DFT results

PBEsol gives the (11-20) surface of Au2Cu2Sn3Bi [P3m1] (4.3 Å film) a WF of 4.4 eV.

r²SCAN+SOC gives AuRu4Sc5(110) [P4/mmm] (thickness t = 9.1 Å) a WF of 4.0 eV.

r2SCAN predicts that Al3Rh(11-20) [P6_3/mmc] (thickness t = 4.3 Å) has a WF of 4.7 eV.

r2SCAN predicts that Fe3NiPt2(101) [P4/mmm] (thickness t = 10.3 Å) has a WF of 4.5 eV.

HSEsol predicts that the (100) surface of CaRuCoSi2 [I-4m2] (10.0 Å film) has a WF of 4.2 eV.

PBEsol predicts that a (11-20) thin film of C2Hf4InSb (about 8 Å thick, orientation given in the ordered crystal's axes, with phosphorus in place of the outermost antimony) has a WF of 3.7 eV.

PBEsol predicts that Mg4RhSc5(101) [P4/mmm] (thickness t = 9.6 Å) has a WF of 3.4 eV.

PBEsol predicts that B2GeNb4Sn(11-20) [P-6m2] (thickness t = 6.5 Å) has a WF of 4.1 eV.

HSE06 gives Ge3Nb4Ti(100) [I4/mcm] (thickness t = 10.1 Å) a WF of 4.3 eV.

HSE06 predicts that Hf2IrSi2(100) [P4/mbm] (thickness t = 12.4 Å) (remark: doubtful) has a WF of 3.9 eV.

r2SCAN predicts that the (10-11) surface of CuAl4 [R-3m] (12.1 Å film) has a WF of 4.3 eV.

PBEsol gives the (11-20) surface of Na2Nb2Se3S [P3m1] (3.5 Å film) a WF of 3.8 eV.

PBEsol predicts that the (001) surface of InCrO3 [Pnma] (10.3 Å film) (remark: not the ground state) has a WF of 4.4 eV.

PBEsol predicts that Co5Ge3(10-11) [P6_3/mcm] (thickness t = 7.4 Å) has a WF of 4.6 eV.

SCAN+rVV10 predicts that InPSr(100) [Pnma] (thickness t = 11.1 Å) has a WF of 4.0 eV.

SOGGA predicts that Co3Zn(110) [P4/mmm] (thickness t = 5.3 Å) has a WF of 4.7 eV.